DFT results

[PBEsol] α-cristobalite SiO2(101) with a single-silanol density of 4.9 nm⁻², band of the antisymmetric Mo-Cl stretch of Cl bonded to Mo (the higher in wavenumber of 2 such; one mode per cell) at the reacting site after the step O-MoCl4* + SiH4 → O-MoHCl3* + SiH3Cl (earlier: MoCl5 binds at O-H and loses Cl as HCl), cell covering 1.6 square nanometres (remark: such values missed their lab check in r2SCAN+rVV10; the product may have lower forms; less sure, as it couples to atoms that were held): harmonic wavenumber = 423 cm-1
[PBEsol] a-InGaZnO4 surface at a coverage of 6.9 OH/nm², band of the antisymmetric deformation of CH3 bonded to Al (2 modes per cell) at the reacting site before the step O-AlMe(OiPr)* + H2O → O-Al(OH)(OiPr)* + CH4 (earlier: AlMe2(OiPr) monomer binds at O-H and loses Me as CH4), cell covering 1.2 square nanometres (remark: such values missed their lab check in r2SCAN+rVV10; one small patch, and a learned potential made the glass): harmonic wavenumber (intensity-weighted mean) = 1376 cm-1
[r2SCAN] alpha-GaN, B–B complex (BGa–BGa), charge +1, C1 symmetry, local vibrational mode: the 6th highest of 13 found about its light atoms (remark: further local modes may be missing; may lie within the host's longitudinal optical band): harmonic wavenumber = 750 cm-1, harmonic wavenumber (¹⁰B in place of ¹¹B at both of the defect's B) = 770 cm-1
[r2SCAN] hexagonal La2O3 (P-3m1), Al–Y complex (AlLa–YLa), charge 0, C1 but nearly Cs symmetry, local vibrational mode: the 4th highest of 4 (remark: its lab check passed, but had no case like this): harmonic wavenumber = 622 cm-1
[rev-vdW-DF2] hydroxylated m-HfO2(001) surface at a bridging OH coverage of 7.6 nm⁻², band of the Hf-O stretch of OH bonded to three Hf (the lower in wavenumber of 2 such; one mode per cell) at the reacting site before the step O-H* + O-HfCl3* → (O)2HfCl2* + HCl (earlier: HfCl4 binds at O-H and loses Cl as HCl; one surface proton had also moved), cell covering 1.1 square nanometres (remark: such values missed their lab check in r2SCAN+rVV10; less sure, as it couples to atoms that were held): harmonic wavenumber = 401 cm-1
[PBEsol] β-Si3N4(0001) with 6.0 NH2/nm² and 6.0 NH/nm², band of the wag of NH2 bonded to Ru and Si (mixed with the twist of NH2 bonded to Ru and Si; one mode per cell) at the reacting site after the step Ru(chd)(CO)3 → Ru(chd)(CO)2* + CO (chd = 1,3-cyclohexadiene), cell covering 1.5 square nanometres (remark: such values missed their lab check in r2SCAN+rVV10; the product may have lower forms): harmonic wavenumber = 938 cm-1
[PBEsol] Si(100)-(2×1), with one H on each dimer atom, band of the antisymmetric deformation of CH3 bonded to C (mixed with the scissor of CH2 bonded to C and N; 15 modes per cell) at the reacting site after the step Si-H* + Hf(NEt2)4 → Si-Hf(NEt2)3* + HNEt2, 1.2 nm² cell (remark: the product may have lower forms): harmonic wavenumber (intensity-weighted mean) = 1403 cm-1
[r2SCAN] sapphire (Al2O3), C–La complex (CAl–LaAl), charge -1, C1 symmetry, local vibrational mode: the highest of 2 (remark: its lab check passed, but had no case like this): harmonic wavenumber = 1126 cm-1, harmonic wavenumber (¹³C in place of ¹²C at the defect's C) = 1102 cm-1
[rev-vdW-DF2] Ru(0001) covered by a quarter monolayer of hcp-hollow O in a (2×2) structure, band of the symmetric Ru-O stretch of O bonded to three Ru and Ti (the higher in wavenumber of 2 such; one mode per cell) at the reacting site after the step TiCl4 → TiCl3* + Cl*, cell covering 1.0 square nanometres (remark: such values missed their lab check in r2SCAN+rVV10; the product may have lower forms): harmonic wavenumber = 364 cm-1
[PBEsol at r2SCAN's lattice] 4H-SiC (P63mc), Mg on Si's site next to Sc on Si's site, 4H polytype, charge -1, Cs symmetry, local vibrational mode: the 2nd highest of 3, mostly of atoms other than the defect's Mg, in a phonon gap (remark: its lab check passed, but had no case like this; the ground state's spin is unsure): harmonic wavenumber = 664 cm-1
[PBEsol] bare iridium (111) substrate, band of the C-H stretch of CH3 bonded to N (the higher in wavenumber of 2 such; 4 modes per cell) at the reacting site after the step Hf(NMe2)4 → Hf(NMe2)3* + NMe2*, cell covering 1.0 square nanometres (remark: such values missed their lab check in r2SCAN+rVV10; the product may have lower forms): harmonic wavenumber (intensity-weighted mean) = 2910 cm-1
[PBEsol at r2SCAN's lattice] zinc-blende GaAs (F-43m), O on As's site next to a vacancy of Ga, charge 0, C3v symmetry, local vibrational mode: the only one, 2-fold degenerate (remark: another spin is lower in r2SCAN): harmonic wavenumber (64-site cell, one k-point) = 404 cm-1
[rev-vdW-DF2] bare molybdenum (110) substrate, band of the Mo-F stretch of F bonded to Mo and W (one mode per cell) at the reacting site before the step WF4* → WF3* + F* (earlier: WF6 dissociates at its bond to F, then the fragment gives F to the face), cell covering 1.1 square nanometres (remark: such values missed their lab check in r2SCAN+rVV10): harmonic wavenumber = 338 cm-1
[RPBE at r2SCAN's lattice] wurtzite AlN (P6_3mc), C–vacancy complex (CN–VN), charge +1, Cs symmetry, local vibrational mode: the only one, mainly a stretch of Al-C (remark: may lie within the host's longitudinal optical band): harmonic wavenumber = 893 cm-1
[RPBE at r2SCAN's lattice] rock-salt MgO, B–Ti complex (BMg–TiMg), charge +1, C1 symmetry, local vibrational mode: the 2nd highest of 4 (remark: its lab check passed, but had no case like this): harmonic wavenumber = 1091 cm-1